Simulation summary

Within DFT-HSE06, trigonal Tl2Al2TeSe3 in P3m1, #156 is found to have an isotropic shear modulus μ (Hill approximation) of 25.99 GPa, a Young's modulus (Voigt–Reuss–Hill average) of 65.92 GPa, a C11 of 86.53 GPa, a C12 of 31.29 GPa, a C13 of 26.67 GPa and a C33 of 84.25 GPa.
Within SevenNet-l3i5 (machine-learned potential), tetragonal Cd4S2SeTe in I-42m, #121 is found to have an isotropic shear modulus μ (Hill approximation) of 14.22 GPa, a Young's modulus (Voigt–Reuss–Hill average) of 38.76 GPa, a C11 of 58.68 GPa, a C12 of 41.00 GPa, a C13 of 41.56 GPa and a C33 of 58.52 GPa.
tetragonal AuNb7 in P4/mmm, #123 was studied in MACE-MPA-0 (machine-learned potential), where its isotropic shear modulus μ (Hill approximation) equals 45.60 GPa, its Young's modulus (Voigt–Reuss–Hill average) equals 126.1 GPa, its C11 equals 253.5 GPa, its C12 equals 141.8 GPa, its C13 equals 140.3 GPa and its C33 equals 257.1 GPa.
Within GFN1-xTB (tight binding), trigonal In4NPAs2 in P3m1, #156 is found to have an isotropic shear modulus μ (Hill approximation) of 11.11 GPa, a Young's modulus (Voigt–Reuss–Hill average) of 31.31 GPa, a C11 of 78.65 GPa, a C12 of 46.31 GPa, a C13 of 40.58 GPa and a C33 of 102.3 GPa.
ZrIr2Li in P4/mmm was studied in MACE-MPA-0 (machine-learned potential), where its isotropic shear modulus μ (Hill approximation) equals 77.61 GPa, its Young's modulus (Voigt–Reuss–Hill average) equals 201.9 GPa, its C11 equals 256.9 GPa, its C12 equals 100.7 GPa, its C13 equals 144.3 GPa and its C33 equals 226.3 GPa.
Within MACE-MPA-0 (machine-learned potential), tetragonal Al4GaAs5 in I-4, #82 is found to have an isotropic shear modulus μ (Hill approximation) of 34.89 GPa, a Young's modulus (Voigt–Reuss–Hill average) of 91.49 GPa, a Voigt-Reuss-Hill Poisson ratio ν_VRH of 0.311, a Vickers hardness (empirical model) of 5.268 GPa, a longitudinal wave velocity of the polycrystalline aggregate of 5.705 km s⁻¹ and a shear sound speed (polycrystalline) of 2.987 km s⁻¹.
orthorhombic HgAuCsTe2 in Cmme, #67 was studied in MACE-MPA-0 (machine-learned potential), where its isotropic shear modulus μ (Hill approximation) equals 4.35 GPa, its Young's modulus (Voigt–Reuss–Hill average) equals 11.87 GPa, its Voigt-Reuss-Hill Poisson ratio ν_VRH equals 0.366, its longitudinal wave velocity of the polycrystalline aggregate equals 1.768 km s⁻¹, its shear sound speed (polycrystalline) equals 0.814 km s⁻¹ and its elastic-constant Debye temperature T_D equals 79.98 K.
orthorhombic Mo2GeSi3 in Amm2, #38 was studied in SevenNet-l3i5 (machine-learned potential), where its isotropic shear modulus μ (Hill approximation) equals 87.80 GPa, its Young's modulus (Voigt–Reuss–Hill average) equals 229.7 GPa, its Voigt-Reuss-Hill Poisson ratio ν_VRH equals 0.308, its longitudinal wave velocity of the polycrystalline aggregate equals 6.805 km s⁻¹, its shear sound speed (polycrystalline) equals 3.583 km s⁻¹ and its elastic-constant Debye temperature T_D equals 493.6 K.
Within PET-OMat-S (machine-learned potential), hexagonal Ag2BaGe3 in P6/mmm, #191 is found to have an isotropic shear modulus μ (Hill approximation) of 21.77 GPa, a Young's modulus (Voigt–Reuss–Hill average) of 57.58 GPa, a C11 of 82.50 GPa, a C12 of 39.65 GPa, a C13 of 33.72 GPa and a C33 of 109.8 GPa.
trigonal Sn2ZrS2Se4 in P3m1, #156 was studied in MACE-MPA-0+D3(BJ) (machine-learned potential), where its isotropic shear modulus μ (Hill approximation) equals 19.44 GPa, its Young's modulus (Voigt–Reuss–Hill average) equals 48.12 GPa, its C11 equals 108.6 GPa, its C12 equals 31.91 GPa, its C13 equals 4.87 GPa and its C33 equals 32.35 GPa.
Within PET-MAD-S 1.6 (machine-learned potential), monoclinic PdKRbBrCl3 in Pm, #6 is found to have an isotropic shear modulus μ (Hill approximation) of 8.55 GPa, a Young's modulus (Voigt–Reuss–Hill average) of 21.23 GPa, a highest Γ-point phonon frequency of the simulation cell of 311.5 cm^-1, a mixing energy relative to RbKPdBr4 and RbKPdCl4 in the Pmmm structure of -0.178 meV atom⁻¹, a Voigt-Reuss-Hill Poisson ratio ν_VRH of 0.242 and a longitudinal wave velocity of the polycrystalline aggregate of 2.841 km s⁻¹.
Within PET-MAD-S 1.6 (machine-learned potential), GaAl2As2Bi in I-4m2 is found to have an isotropic shear modulus μ (Hill approximation) of 34.36 GPa, a Young's modulus (Voigt–Reuss–Hill average) of 86.03 GPa, a C11 of 104.2 GPa, a C12 of 26.23 GPa, a C13 of 41.98 GPa and a C33 of 91.81 GPa.
Within DFT-r2SCAN, monoclinic Nb2MgS6 in C2/m, #12 is found to have an isotropic shear modulus μ (Hill approximation) of 11.96 GPa, a Young's modulus (Voigt–Reuss–Hill average) of 31.27 GPa, a Voigt-Reuss-Hill Poisson ratio ν_VRH of 0.307, a longitudinal wave velocity of the polycrystalline aggregate of 3.878 km s⁻¹ and a shear sound speed (polycrystalline) of 2.045 km s⁻¹.
Within DFT (LDA), tetragonal SrBaCl4 in P4/mmm, #123 (1/1 SL) is found to have an isotropic shear modulus μ (Hill approximation) of 14.68 GPa, a Young's modulus (Voigt–Reuss–Hill average) of 39.54 GPa, a Voigt-Reuss-Hill Poisson ratio ν_VRH of 0.347, a longitudinal wave velocity of the polycrystalline aggregate of 4.185 km s⁻¹, a shear sound speed (polycrystalline) of 2.026 km s⁻¹ and an elastic-constant Debye temperature T_D of 222.2 K.
Within PET-OMAD-S (machine-learned potential), tetragonal ZrScP2 in I41/amd, #141 is found to have an isotropic shear modulus μ (Hill approximation) of 66.68 GPa, a Young's modulus (Voigt–Reuss–Hill average) of 169.1 GPa, a C11 of 305.9 GPa, a C12 of 31.10 GPa, a C13 of 30.92 GPa and a C33 of 294.0 GPa.
tetragonal In2NaKSi2 in P4mm, #99 was studied in PET-OMat-S (machine-learned potential), where its isotropic shear modulus μ (Hill approximation) equals 11.85 GPa, its Young's modulus (Voigt–Reuss–Hill average) equals 30.86 GPa, its C11 equals 52.32 GPa, its C12 equals 24.64 GPa, its C13 equals 15.86 GPa and its C33 equals 29.50 GPa.
Within SevenNet-l3i5 (machine-learned potential), Na3ZnF6 in R3 is found to have an isotropic shear modulus μ (Hill approximation) of 15.10 GPa, a Young's modulus (Voigt–Reuss–Hill average) of 40.51 GPa, a C11 of 67.56 GPa, a C12 of 38.70 GPa, a C13 of 31.69 GPa and a C33 of 50.49 GPa.
tetragonal Ca2KRbAs2 in P4mm, #99 was studied in PET-OMat-S (machine-learned potential), where its isotropic shear modulus μ (Hill approximation) equals 9.89 GPa, its Young's modulus (Voigt–Reuss–Hill average) equals 25.61 GPa, its C11 equals 41.72 GPa, its C12 equals 4.48 GPa, its C13 equals 14.86 GPa and its C33 equals 34.74 GPa.
Within MACE-MPA-0 (machine-learned potential), orthorhombic AuKCsSb in Ama2, #40 is found to have an isotropic shear modulus μ (Hill approximation) of 6.47 GPa, a Young's modulus (Voigt–Reuss–Hill average) of 17.16 GPa, a highest Γ-point phonon frequency of the simulation cell of 170.5 cm^-1, a Voigt-Reuss-Hill Poisson ratio ν_VRH of 0.326, a longitudinal wave velocity of the polycrystalline aggregate of 2.203 km s⁻¹ and a shear sound speed (polycrystalline) of 1.120 km s⁻¹.
Within PET-OMAD-S (machine-learned potential), orthorhombic AlGa3P2N2 in Cmm2, #35 is found to have an isotropic shear modulus μ (Hill approximation) of 61.26 GPa, a Young's modulus (Voigt–Reuss–Hill average) of 156.4 GPa, a Voigt-Reuss-Hill Poisson ratio ν_VRH of 0.276, a Vickers hardness (empirical model) of 9.251 GPa, a longitudinal wave velocity of the polycrystalline aggregate of 6.674 km s⁻¹ and a shear sound speed (polycrystalline) of 3.710 km s⁻¹.
rhombohedral Al5PBi2Sb2 in R3m, #160 was studied in DFT-PBEsol, where its isotropic shear modulus μ (Hill approximation) equals 27.03 GPa, its Young's modulus (Voigt–Reuss–Hill average) equals 69.24 GPa, its C11 equals 92.17 GPa, its C12 equals 35.33 GPa, its C13 equals 28.89 GPa and its C33 equals 103.8 GPa.
tetragonal Re2NbTa3 in P4/mmm, #123 was studied in SevenNet-0 (machine-learned potential), where its isotropic shear modulus μ (Hill approximation) equals 32.95 GPa, its Young's modulus (Voigt–Reuss–Hill average) equals 94.42 GPa, its C11 equals 273.4 GPa, its C12 equals 234.0 GPa, its C13 equals 216.2 GPa and its C33 equals 245.8 GPa.
trigonal Zn4Mg2SeTe5 in P3m1, #156 was studied in PET-OMAD-S (machine-learned potential), where its isotropic shear modulus μ (Hill approximation) equals 17.93 GPa, its Young's modulus (Voigt–Reuss–Hill average) equals 47.40 GPa, its C11 equals 72.04 GPa, its C12 equals 30.50 GPa, its C13 equals 27.97 GPa and its C33 equals 83.47 GPa.
monoclinic Au2AgTa3 in C2/m, #12 was studied in PET-OMat-S (machine-learned potential), where its isotropic shear modulus μ (Hill approximation) equals 66.68 GPa, its Young's modulus (Voigt–Reuss–Hill average) equals 178.3 GPa, its highest Γ-point phonon frequency of the simulation cell equals 160.8 cm^-1, its mixing energy relative to TaAu and TaAg in the P4/mmm structure equals -11.39 meV atom⁻¹, its Voigt-Reuss-Hill Poisson ratio ν_VRH equals 0.337 and its longitudinal wave velocity of the polycrystalline aggregate equals 4.062 km s⁻¹.
diamond (carbon) was studied in PET-OMAD-S (machine-learned potential), where its isotropic shear modulus μ (Hill approximation) equals 471.1 GPa, its Young's modulus (Voigt–Reuss–Hill average) equals 1031 GPa, its C11 equals 960.4 GPa, its C12 equals 155.8 GPa, its C44 equals 523.4 GPa and its Voigt-Reuss-Hill Poisson ratio ν_VRH equals 0.095. Measurements on it find a shear modulus of 536 GPa (diamond, Voigt average of single-crystal constants), a Young's modulus of 1000 GPa (diamond, type IIa), a C11 of 1076 GPa (diamond, single crystal, 298 K, adiabatic), a C12 of 124 GPa (diamond, single crystal, 298 K, adiabatic), a C44 of 575.8 GPa (diamond, single crystal, 298 K) and a Poisson's ratio of 0.07 (diamond, indenter).
orthorhombic Al2NP in Pmn21, #31 was studied in DFT-PBEsol, where its isotropic shear modulus μ (Hill approximation) equals 52.24 GPa, its Young's modulus (Voigt–Reuss–Hill average) equals 136.8 GPa, its Voigt-Reuss-Hill Poisson ratio ν_VRH equals 0.309, its Vickers hardness (empirical model) equals 7.888 GPa and its longitudinal wave velocity of the polycrystalline aggregate equals 8.193 km s⁻¹.
trigonal Al3P2As in P3m1, #156 was studied in GFN1-xTB (tight binding), where its isotropic shear modulus μ (Hill approximation) equals 34.44 GPa, its Young's modulus (Voigt–Reuss–Hill average) equals 88.65 GPa, its C11 equals 123.4 GPa, its C12 equals 46.53 GPa, its C13 equals 38.42 GPa and its C33 equals 131.4 GPa.
Within PET-MAD-S 1.6 (machine-learned potential), CsKHfF6 in P312 is found to have an isotropic shear modulus μ (Hill approximation) of 6.30 GPa, a Young's modulus (Voigt–Reuss–Hill average) of 16.93 GPa, a C11 of 36.48 GPa, a C12 of 26.22 GPa, a C13 of 13.24 GPa and a C33 of 14.58 GPa.
Within PET-OMAD-S (machine-learned potential), rhombohedral AlGaO3 in R-3, #148 is found to have an isotropic shear modulus μ (Hill approximation) of 118.2 GPa, a Young's modulus (Voigt–Reuss–Hill average) of 301.5 GPa, a C11 of 416.8 GPa, a C12 of 159.0 GPa, a C13 of 121.0 GPa and a C33 of 389.0 GPa.
Within PET-MAD-S 1.6 (machine-learned potential), monoclinic CsFr2I3Cl6 in C2/m, #12 is found to have an isotropic shear modulus μ (Hill approximation) of 9.17 GPa, a Young's modulus (Voigt–Reuss–Hill average) of 23.43 GPa, a highest Γ-point phonon frequency of the simulation cell of 257.5 cm^-1, a mixing energy relative to FrICl2 and CsICl2 in the R-3m structure of -2.291 meV atom⁻¹, a Voigt-Reuss-Hill Poisson ratio ν_VRH of 0.277 and a longitudinal wave velocity of the polycrystalline aggregate of 2.547 km s⁻¹.
Within DFT-PBEsol, rhombohedral BiTlAg2Cl6 in R3, #146 is found to have an isotropic shear modulus μ (Hill approximation) of 4.28 GPa, a Young's modulus (Voigt–Reuss–Hill average) of 12.25 GPa, a C11 of 36.57 GPa, a C12 of 28.83 GPa, a C13 of 25.45 GPa and a C33 of 33.90 GPa.
Within SevenNet-l3i5 (machine-learned potential), trigonal InCo2Ge2 in P-3m1, #164 is found to have an isotropic shear modulus μ (Hill approximation) of 26.22 GPa, a Young's modulus (Voigt–Reuss–Hill average) of 72.86 GPa, a C11 of 142.0 GPa, a C12 of 89.41 GPa, a C13 of 68.26 GPa and a C33 of 274.0 GPa.